Computed values

At the r²SCAN level, vacancy-trapped bromine in cubic Pd in Fm-3m (Br next to 12 Pd) (remark: run without spin, though r2SCAN would give the crystal moments) shows a shortest Br-Pd distance of 2.81 Å and a distance of Br from the nearest ideal Pd site (a vacated one) of 0.00 Å.